Computed values

formula  case  functional  remark  result
a-C:H network whose H atomic fraction is 36% (represented by C96H54)  reaction C=C + HCl → C(Cl)-CH of one molecule with one C=C bond, lowest obtained in a survey of bonds of the same type  r²SCAN on r²SCAN+rVV10 geometries  the same calculation in r2SCAN+rVV10 missed its lab check on reaction energies; the glass is a bond-switching model  energy change on reaction, starting from the free gas and the gas-free glass (negative when favoured) -1.34 eV
Si(110):H with one H per top Si  etch step (*Si)(*SiH)SiBr2 + Br(g) → (*SiH)SiBr3 + *Si• (Br• breaking the Si-Si back bond; once the site has reacted with 1 HBr), 1.25 nm² surface cell  RPBE//r²SCAN+rVV10  not checked against measurements; without the halogen atom's spin-orbit coupling  E(product) − E(separated reactants) -2.63 eV
bare Ti(0001)  reaction SiH4 → SiH3* + H* (dissociative adsorption), 1.19 nm² cell  RPBE//r²SCAN+rVV10  not checked against measurements; its electronic state is in doubt; other bonds change too; r2SCAN+rVV10's magnetism here may be an artefact  energy of the product relative to the separated reactants -3.70 eV
elementary step cyclo[C(CHO)CHCHCHCH]* → cyclo[C(CO)CHCHCHCH]* + H* on the Rh(100) surface  -  RPBE//rev-vdW-DF2  not checked against measurements  reaction energy at infinite separation of the adsorbed species -0.10 eV
a-Si3N4 with 4.3 NH2/nm² and 4.3 NH/nm²  etch step (*N)SiF3 + HF(g) + HF(g) → *NH + HF(g) + SiF4(g) (HF breaking the last Si-N back bond, with a second HF as the proton's relay; once the site has reacted with 2 HF), scission of the 1.68 Å bond at the Si with starting bonds Si-F 1.57, 1.58, 1.59 Å and Si-N 1.68 Å, in-plane cell area 1.16 nm²  r²SCAN+rVV10  not checked against measurements; one patch of a glass that a learned potential made; one site of one small amorphous model; the reference surface relaxed to a lower form; the surface is metastable, as it has a lower form  reaction energy ΔE at the most favourable site found (isolated reactants to isolated products) -0.77 eV
*SiHF → *SiF + *H on Mo5Si3(110) (Si-terminated)  -  RPBE//rev-vdW-DF2  not checked against measurements  reaction energy at infinite separation of the adsorbed species -0.17 eV
the reaction Cu(Me-amd)* + H* → Cu* + HMe-amd* on Al/Cu-terminated θ-CuAl2(101)  HMe-amd: N,N'-dimethylacetamidine, Me-amd: N,N'-dimethylacetamidinate  optB88-vdW//rev-vdW-DF2  this method puts whole depositions too far uphill  reaction energy at infinite separation of the adsorbed species 0.58 eV
reaction HfH(cyclo[CCHCHCHCH])Cl* → Hf(cyclo[CCHCHCHCH])Cl* + H* on Hf/N-terminated HfN(100)  -  optB88-vdW//rev-vdW-DF2  this method puts whole depositions too far uphill  reaction energy at infinite separation of the adsorbed species 0.66 eV
(111) face of Cu2O with no preadsorbed species  etch step Cl2(g) → 2 Cl (each on 1 Cu), with the surface's Cu-Cu formed, and Cu-Cu and Cu-Cu parted (Cl2 breaking its Cl-Cl bond), 1.24 nm² surface cell  r²SCAN+rVV10  not checked against measurements; the surface is metastable, as it has a lower form  E(product) − E(separated reactants) -4.38 eV
−1.5% in-plane-strained GaAs(110) with no spectator adsorbates  reaction CH3* + H* → CH4(g) (recombinative desorption) at two bonded surface atoms (Ga-CH3 and As-H), 1.31 nm² surface cell  rev-vdW-DF2//r²SCAN+rVV10  not checked against measurements  energy change of reaction, final state = separated products -0.33 eV; reaction energy to the adsorbed products, before desorption -0.46 eV; desorption energy of the gas-phase product 0.13 eV
otherwise clean Ge(001)-2×1  reaction Br* + H* → HBr(g) (recombinative desorption) at facing atoms of two dimer rows (Ge-Br and Sn-H), 2.56 nm² cell  r²SCAN+rVV10  not checked against measurements  energy change of reaction, final state = separated products 1.45 eV; reaction energy to the adsorbed products, before desorption 0.99 eV; desorption energy of the gas-phase product 0.46 eV
decomposition of SiH3CH3* into SiH2CH3* and H* over Si-terminated C54 TiSi2(111) with C6H6 preadsorbed at 1.7 × 10¹⁴ cm⁻²  surface cell area 1.82 nm²  RPBE//rev-vdW-DF2  not checked against measurements; an adsorbed state may be short-lived  reaction energy at infinite separation of the adsorbed species -0.40 eV
otherwise bare InP(111)A-(2 × 2) surface  reaction H* + H* → H2(g) (recombinative desorption) at two bonded surface atoms (In-H and P-H), 1.80 nm² surface cell  r²SCAN+rVV10  not checked against measurements  energy change of reaction, final state = separated products 0.13 eV; reaction energy to the adsorbed products, before desorption 0.08 eV; desorption energy of the gas-phase product 0.05 eV
elementary step cyclo[CH2CH2CH2CH2CH2CH2]* → cyclo[CH2CH2CH2CH2CH2CH]* + H* on the Pt(111) surface  -  optB88-vdW//rev-vdW-DF2  not checked against measurements  reaction energy at infinite separation of the adsorbed species 0.00 eV
reaction SiH2Cl2* → SiH2Cl* + Cl* on Si-terminated MnP-type RhSi(011) (axes b < a < c) precovered with 4.4 PF3 per nm²  surface cell area 1.58 nm²  optB88-vdW//rev-vdW-DF2  not checked against measurements  reaction energy at infinite separation of the adsorbed species -0.34 eV
reaction AlH2(Cp)* → AlH2* + (Cp)* on Al-terminated Ni2Al3(10-11)  -  rev-vdW-DF2  this method puts whole depositions too far uphill; an adsorbate's ring lies on the surface, and has nearly left its metal  reaction energy at infinite separation of the adsorbed species -0.46 eV